Simulation summary

AM05+U gives Li4SbVO6 [C2] a calculated band gap E_g of 1.8 eV.